We ran HSE06 on the (11-20) face of Ta<sub>6</sub>Nb (space group R-3) (12.3 Å thin film) (remark: doubtful: it includes the strain energy of another functional's geometry) and found that its surface energy per unit area is 2.89 J/m². We ran r²SCAN on Mn substituting for Fe in Fe<sub>2</sub>CoPt<sub>3</sub>Ni<sub>2</sub> (space group Pmmm) (1/8 substitution) and found that its lattice parameter along the a axis is 3.627 Å, its lattice parameter b is 3.803 Å, its c lattice constant is 7.514 Å, its doped-site bond distance d<sub>avg</sub>, averaged over the 12 nearest neighbours is 2.658 Å and its ΔV<sub>atom</sub>/V<sub>atom</sub> is 0.315 %. When a neutral vacancy on the Se sublattice (site 4 of 5) in a sheet of TiSn<sub>4</sub>S<sub>5</sub>Se<sub>5</sub> (calculated in a cell of 30 atoms) is calculated with HSE06, the ionization energy is 6.31 eV. We ran GGA-PBEsol on Cs3RbOBr2 (space group Immm) and found that its E<sub>form</sub> is -1.53 eV per atom. We ran r²SCAN on the (010) face of Co<sub>2</sub>Ge<sub>3</sub> (space group C2/c) (7.4 Å thin film) and found that its surface energy per unit area is 1.06 J/m². We ran GGA-PBEsol on the (100) face of SrZnIn<sub>2</sub>Sn (space group I4mm) (9.5 Å thin film) and found that its surface energy per unit area is 0.60 J/m². We ran GGA-PBEsol on a neutral vacancy on the Al sublattice (next to 8 Al and 4 W) in W<sub>2</sub>RhAl<sub>5</sub> (space group P4/mmm) (supercell size: 32 atoms, reference: pure elements) (remark: doubtful) and found that its ΔE<sub>f</sub> is 1.84 eV. We ran PBEsol+DMFT on Pt substituting for Co in full-Heusler Co<sub>2</sub>FeAl (1/16 substitution) and found that its maximum PM-phase persistent d-shell moment is 2.590 Bohr magnetons and its maximum short-time (τ = 0) d-shell moment is 2.793 Bohr magnetons. When a neutral native Li interstitial in K<sub>2</sub>LiSb (space group Cmcm) (calculated in a cell of 32 atoms) is calculated with GGA-PBEsol (remark: doubtful), the net spin magnetization integrated over the cell is 0.500 Bohr magnetons and the maximum local spin moment is 0.031 Bohr magnetons. When a (010) film of GdSi (about 8 Å thick, with La for the outermost Gd) is calculated with HISS, the work function is 2.47 eV. We ran HSE06+D3(BJ) on Ti substituting for Zr in Hf<sub>2</sub>ZrS<sub>4</sub>Se<sub>2</sub> (space group P1) (1/4 substitution) and found that its substitution energy is 0.98 eV. When a neutral vacancy on the Pd sublattice (next to 4 Mg and 8 Pd) in MgNbPd<sub>6</sub> (space group P4/mmm) (calculated in a cell of 32 atoms) is calculated with BEEF-vdW, the N(E) within ~0.4 eV of E<sub>F</sub> is 0.447 states/eV per atom.